Computed values

According to r2SCAN, Au2Ge2MgSr (P-3m1, No. 164) has a λ_dip (reflectance) of 510 nm and a reflectance at the local minimum of the reflection spectrum of 37 %. According to r2SCAN, AgBaSi2 (Cmcm, No. 63) has a λ_dip (reflectance) of 500 nm and a reflectance at the local minimum of the reflection spectrum of 39 %. According to r2SCAN, Ge4La2Pd4Sr (Immm, No. 71) has a λ_dip (reflectance) of 430 nm and a reflectance at the local minimum of the reflection spectrum of 33 %. According to r2SCAN, Cu3Ti2 (P4/nmm, No. 129) has a λ_dip (reflectance) of 400 nm and a reflectance at the local minimum of the reflection spectrum of 43 %. According to r2SCAN, NbVCAs (P63mc) has a λ_dip (reflectance) of 390 nm and a reflectance at the local minimum of the reflection spectrum of 43 %. At the r2SCAN level, Ag8AlIn2 (C2/m, No. 12) shows a λ_dip (reflectance) of 460 nm and a reflectance at the local minimum of the reflection spectrum of 58 %. At the r2SCAN level, As4Hf3Ti (P3m1, No. 156) shows a λ_dip (reflectance) of 430 nm and a reflectance at the local minimum of the reflection spectrum of 39 %. At the r2SCAN level, Cu2MgZr (Fm-3m, No. 225) shows a λ_dip (reflectance) of 580 nm and a reflectance at the local minimum of the reflection spectrum of 43 %. At the r2SCAN level, pentlandite-type Co8PdS8 shows a λ_dip (reflectance) of 650 nm and a reflectance at the local minimum of the reflection spectrum of 55 %. At the r2SCAN level, Cu3FeS8 (R-3, No. 148) shows a λ_dip (reflectance) of 520 nm and a reflectance at the local minimum of the reflection spectrum of 26 %. At the r2SCAN level, CaIrMg (P-62m, No. 189) shows a λ_dip (reflectance) of 460 nm and a reflectance at the local minimum of the reflection spectrum of 50 %. At the r2SCAN level, NiP4 (C2/m, No. 12) shows a λ_dip (reflectance) of 450 nm and a reflectance at the local minimum of the reflection spectrum of 39 %. At the r2SCAN level, AuCScY2 (P4/mmm, No. 123) shows a λ_dip (reflectance) of 420 nm and a reflectance at the local minimum of the reflection spectrum of 33 %. At the r²SCAN+rVV10 level, Se7Y5 (C2/m, No. 12) shows a λ_dip (reflectance) of 700 nm and a reflectance at the local minimum of the reflection spectrum of 15 %. According to r2SCAN, YCo4Al8 (I4/mmm) has a λ_dip (reflectance) of 530 nm and a reflectance at the local minimum of the reflection spectrum of 45 %. According to r2SCAN, Nb2Ni3Cu (P63/mmc) has a λ_dip (reflectance) of 420 nm and a reflectance at the local minimum of the reflection spectrum of 54 %. At the r²SCAN+rVV10 level, Ba3Pd2Bi3 (Cmcm) shows a λ_dip (reflectance) of 600 nm and a reflectance at the local minimum of the reflection spectrum of 32 %. According to r2SCAN, Ga2Hf (I41/amd, No. 141) has a λ_dip (reflectance) of 620 nm and a reflectance at the local minimum of the reflection spectrum of 53 %. At the r2SCAN level, AuPdSi2Y (I-4m2, No. 119) shows a λ_dip (reflectance) of 480 nm and a reflectance at the local minimum of the reflection spectrum of 41 %. According to r²SCAN+rVV10, Cs3GaTe4 (Imm2, No. 44) has a λ_dip (reflectance) of 440 nm and a reflectance at the local minimum of the reflection spectrum of 15 %. According to r2SCAN, Ag2YZn4 (I4/mmm, No. 139) has a λ_dip (reflectance) of 470 nm and a reflectance at the local minimum of the reflection spectrum of 53 %. According to r2SCAN, GeRu5Ta2 (Pbam, No. 55) has a λ_dip (reflectance) of 630 nm and a reflectance at the local minimum of the reflection spectrum of 50 %. At the r2SCAN level, Al2PrSi2 (P-3m1, No. 164) shows a λ_dip (reflectance) of 660 nm and a reflectance at the local minimum of the reflection spectrum of 43 %. According to r2SCAN, CoInRhZr (F-43m, No. 216) has a λ_dip (reflectance) of 740 nm and a reflectance at the local minimum of the reflection spectrum of 44 %.